First-principles data

Within r2SCAN+rVV10//rev-vdW-DF2, an adlayer of Cp on Si-terminated tetragonal WSi2(112) (A = 1.66 nm²) (remark: not checked against measurements; the surface itself rearranges; at best metastable in rev-vdW-DF2; a forced packing, past saturation) is found to have an average formation energy per adsorbate at a coverage of 5.4 nm⁻², relative to gas-phase CH4 and H2 of 6.60 eV. the (100) facet of TiN, N/Ti-terminated, with adsorbed N atoms (A = 1.07 nm²) was studied in RPBE//rev-vdW-DF2 (remark: not checked against measurements; the surface itself rearranges), where its adsorbate formation energy averaged over the layer, 3.7 nm⁻², with the chemical potential set by N2(g) equals 1.32 eV, its adsorbate formation energy averaged over the layer, 5.6 nm⁻², with the chemical potential set by N2(g) equals 1.41 eV, its adsorbate formation energy averaged over the layer, 7.5 nm⁻², with the chemical potential set by N2(g) equals 1.47 eV, its adsorbate formation energy averaged over the layer, 9.3 nm⁻², with the chemical potential set by N2(g) equals 1.48 eV and its adsorbate formation energy averaged over the layer, 11.2 nm⁻², with the chemical potential set by N2(g) equals 1.51 eV.